DFT results

| Formula | Functional | Remark | Al-H bond length within the adsorbate [Å] |
|---|---|---|---|
| Al(C2H5)2Cp adsorbed on Al/Ru-terminated RuAl(110) | rev-vdW-DF2 | an adsorbate's ring lies on the surface, and has nearly left its metal | 1.97 |